Simulation summary

- rock-salt thorium monocarbide: r²SCAN volume 19 Å³ per atom